{"compound": "GaN (gallium mononitride)", "system": "Mn_Ga–Li_Ga complex, charge 0, Cs symmetry, atom: the defect's Li, with 4 N as neighbours", "method": "DFT-r2SCAN", "highest local vibrational mode (LVM) frequency with only this atom allowed to move [cm^-1]": 504, "middle principal Einstein frequency of the atom with the rest of the lattice held fixed [cm^-1]": 482, "Einstein wavenumber along the softest principal axis (all other atoms fixed) [cm^-1]": 381}
{"compound": "Si (elemental silicon)", "system": "Li_i–Sn_Si complex, charge +1, C2v symmetry, atom: the defect's Li, with 9 Si and 1 Sn as neighbours", "method": "DFT-r2SCAN", "highest local vibrational mode (LVM) frequency with only this atom allowed to move [cm^-1]": 408, "middle principal Einstein frequency of the atom with the rest of the lattice held fixed [cm^-1]": 388, "Einstein wavenumber along the softest principal axis (all other atoms fixed) [cm^-1]": 378, "ω_E (stiffest axis, all other atoms clamped, 64-site cell, 1 k-point) [cm^-1]": 407}
{"compound": "diamond (carbon)", "system": "C_i–B_C complex, charge 0, C1 but nearly Cs symmetry, atom: the defect's B, with 5 C as neighbours", "method": "DFT-r2SCAN", "highest local vibrational mode (LVM) frequency with only this atom allowed to move [cm^-1]": 957, "middle principal Einstein frequency of the atom with the rest of the lattice held fixed [cm^-1]": 940, "Einstein wavenumber along the softest principal axis (all other atoms fixed) [cm^-1]": 879}
{"compound": "GaP (gallium monophosphide)", "system": "O_P–N_P complex, charge +1, Cs symmetry, atom: the defect's O, with 3 Ga as neighbours", "method": "DFT-r2SCAN", "highest local vibrational mode (LVM) frequency with only this atom allowed to move [cm^-1]": 406, "middle principal Einstein frequency of the atom with the rest of the lattice held fixed [cm^-1]": 400, "Einstein wavenumber along the softest principal axis (all other atoms fixed) [cm^-1]": 261}
{"compound": "Ge (germanium)", "system": "H_i–Al_Ge complex, at the measured lattice, charge 0, Cs symmetry, atom: the defect's H, with 1 Ge and 1 Al as neighbours", "method": "DFT-r2SCAN", "remark": "the cell may be too small", "highest local vibrational mode (LVM) frequency with only this atom allowed to move [cm^-1]": 2103, "middle principal Einstein frequency of the atom with the rest of the lattice held fixed [cm^-1]": 608, "Einstein wavenumber along the softest principal axis (all other atoms fixed) [cm^-1]": 314}
{"compound": "HfZrO4 (hafnium zirconate)", "space_group": "Pc", "system": "Si_Hf–N_O complex, polar orthorhombic phase, Hf and Zr in alternate (001) planes, charge -1, at a 4-fold site of O, C1 symmetry, atom: the defect's Si, with 3 O, 1 N and 1 Zr as neighbours", "method": "DFT-r2SCAN", "highest local vibrational mode (LVM) frequency with only this atom allowed to move [cm^-1]": 703, "middle principal Einstein frequency of the atom with the rest of the lattice held fixed [cm^-1]": 632, "Einstein wavenumber along the softest principal axis (all other atoms fixed) [cm^-1]": 482}
{"compound": "AlN (aluminium nitride)", "system": "O_N–Hf_Al complex, charge -2, C1 symmetry, atom: the defect's O, with 3 Al and 1 Hf as neighbours", "method": "RPBE at r²SCAN's lattice", "ω_E (stiffest axis, all other atoms clamped, 72-site cell, 1 k-point) [cm^-1]": 650}
{"compound": "sinoite (disilicon dinitride oxide)", "system": "Va_N–Al_Si complex, charge 0, C1 symmetry, atom: the defect's Al, with 1 O and 2 N as neighbours", "method": "PBEsol at r²SCAN's lattice", "highest local vibrational mode (LVM) frequency with only this atom allowed to move [cm^-1]": 624}
{"compound": "4H-carborundum", "system": "Ti_Si–Si_C complex, 4H polytype, charge +1, C3v symmetry, atom: the defect's Si, with 3 Si and 1 Ti as neighbours", "method": "RPBE at r²SCAN's lattice", "highest local vibrational mode (LVM) frequency with only this atom allowed to move [cm^-1]": 446}
{"compound": "beta-gallium sesquioxide", "space_group": "C2/m", "system": "O_i–Hf_Ga complex, charge +1, at a 6-fold site of Ga and a 3-fold site of O, C1 symmetry, atom: the defect's O, with 1 O, 1 Ga and 1 Hf as neighbours", "method": "DFT-r2SCAN", "highest local vibrational mode (LVM) frequency with only this atom allowed to move [cm^-1]": 563, "middle principal Einstein frequency of the atom with the rest of the lattice held fixed [cm^-1]": 471, "Einstein wavenumber along the softest principal axis (all other atoms fixed) [cm^-1]": 315}
{"compound": "cubic yttrium sesquioxide", "system": "N_O–N_O complex, charge +2, C2 symmetry, atom: the other of the defect's two N, with 1 N and 3 Y as neighbours", "method": "DFT-r2SCAN", "highest local vibrational mode (LVM) frequency with only this atom allowed to move [cm^-1]": 1029, "middle principal Einstein frequency of the atom with the rest of the lattice held fixed [cm^-1]": 393, "Einstein wavenumber along the softest principal axis (all other atoms fixed) [cm^-1]": 240}
{"compound": "bixbyite In2O3", "space_group": "Ia-3", "system": "S on O's site, charge +2, C1 symmetry, atom: the defect's S, with 1 O and 3 In as neighbours", "method": "DFT-r2SCAN", "highest local vibrational mode (LVM) frequency with only this atom allowed to move [cm^-1]": 447, "middle principal Einstein frequency of the atom with the rest of the lattice held fixed [cm^-1]": 381, "Einstein wavenumber along the softest principal axis (all other atoms fixed) [cm^-1]": 246}
{"compound": "2H-moly disulfide", "system": "H_i–Va_Mo complex, 2H polytype, at the measured lattice, charge -3, Cs symmetry, atom: the defect's H, with 1 S as neighbours", "method": "DFT-r2SCAN", "remark": "the structure may be metastable in r2SCAN", "highest local vibrational mode (LVM) frequency with only this atom allowed to move [cm^-1]": 2521, "middle principal Einstein frequency of the atom with the rest of the lattice held fixed [cm^-1]": 673, "Einstein wavenumber along the softest principal axis (all other atoms fixed) [cm^-1]": 653}
{"compound": "hexagonal lanthanum sesquioxide", "system": "H_i–Si_La complex, charge +2, C1 but nearly Cs symmetry, atom: the defect's Si, with 4 O as neighbours", "method": "DFT-r2SCAN", "remark": "may depend on the cell's size and k-points", "highest local vibrational mode (LVM) frequency with only this atom allowed to move [cm^-1]": 659, "middle principal Einstein frequency of the atom with the rest of the lattice held fixed [cm^-1]": 637, "Einstein wavenumber along the softest principal axis (all other atoms fixed) [cm^-1]": 590}
{"compound": "InP (indium monophosphide)", "system": "H_i–Sn_In complex, charge 0, C3v symmetry, atom: the defect's H, with 1 P as neighbours", "method": "DFT-r2SCAN", "highest local vibrational mode (LVM) frequency with only this atom allowed to move [cm^-1]": 2187, "middle principal Einstein frequency of the atom with the rest of the lattice held fixed [cm^-1]": 764, "Einstein wavenumber along the softest principal axis (all other atoms fixed) [cm^-1]": 764}
{"compound": "tetragonal germanium(IV) oxide", "system": "H_i–Si_Ge complex, charge +1, Cs symmetry, atom: the defect's Si, with 6 O as neighbours", "method": "DFT-r2SCAN", "highest local vibrational mode (LVM) frequency with only this atom allowed to move [cm^-1]": 568, "middle principal Einstein frequency of the atom with the rest of the lattice held fixed [cm^-1]": 496, "Einstein wavenumber along the softest principal axis (all other atoms fixed) [cm^-1]": 488}
{"compound": "ferroelectric orthorhombic hafnium(IV) oxide", "system": "C_O–C_O complex, charge 0, at a 4-fold site of O, C1 symmetry, atom: the other of the defect's two C, with 1 C, 4 Hf and 2 O as neighbours", "method": "DFT-r2SCAN", "highest local vibrational mode (LVM) frequency with only this atom allowed to move [cm^-1]": 1000, "middle principal Einstein frequency of the atom with the rest of the lattice held fixed [cm^-1]": 707, "Einstein wavenumber along the softest principal axis (all other atoms fixed) [cm^-1]": 409}
{"compound": "2H-WSe2", "space_group": "P63/mmc", "system": "Ta on W's site next to interstitial H, 2H polytype, at the measured lattice, charge 0, C2v symmetry, atom: the defect's H, with 2 W and 1 Ta as neighbours", "method": "DFT-r2SCAN", "highest local vibrational mode (LVM) frequency with only this atom allowed to move [cm^-1]": 1407, "middle principal Einstein frequency of the atom with the rest of the lattice held fixed [cm^-1]": 1364, "Einstein wavenumber along the softest principal axis (all other atoms fixed) [cm^-1]": 814}
{"compound": "alpha-aluminum(III) oxide", "system": "Y_Al–C_Al complex, charge -1, C1 symmetry, atom: the defect's C, with 3 O and 1 Al as neighbours", "method": "DFT-r2SCAN", "remark": "the structure may be metastable in r2SCAN", "highest local vibrational mode (LVM) frequency with only this atom allowed to move [cm^-1]": 903, "middle principal Einstein frequency of the atom with the rest of the lattice held fixed [cm^-1]": 772, "Einstein wavenumber along the softest principal axis (all other atoms fixed) [cm^-1]": 706}
{"compound": "h-boron nitride", "space_group": "P63/mmc", "system": "H_i–N_B complex, at the measured lattice, charge 0, Cs symmetry, atom: the defect's N, with 2 N as neighbours", "method": "DFT-r2SCAN", "highest local vibrational mode (LVM) frequency with only this atom allowed to move [cm^-1]": 785, "middle principal Einstein frequency of the atom with the rest of the lattice held fixed [cm^-1]": 741, "Einstein wavenumber along the softest principal axis (all other atoms fixed) [cm^-1]": 457}
{"compound": "ZnO (zinc monoxide)", "system": "N_O–N_O complex, charge -1, Cs symmetry, atom: the defect's N with the shorter distance to its nearest Zn, with 4 Zn as neighbours", "method": "DFT-r2SCAN", "highest local vibrational mode (LVM) frequency with only this atom allowed to move [cm^-1]": 571, "middle principal Einstein frequency of the atom with the rest of the lattice held fixed [cm^-1]": 561, "Einstein wavenumber along the softest principal axis (all other atoms fixed) [cm^-1]": 494}
{"compound": "GaAs (gallium monoarsenide)", "system": "Va_Ga–Si_Ga complex, charge 0, Cs symmetry, atom: the defect's Si, with 4 As as neighbours", "method": "DFT-r2SCAN", "remark": "the ground state's spin is unsure", "highest local vibrational mode (LVM) frequency with only this atom allowed to move [cm^-1]": 344, "middle principal Einstein frequency of the atom with the rest of the lattice held fixed [cm^-1]": 331, "Einstein wavenumber along the softest principal axis (all other atoms fixed) [cm^-1]": 323}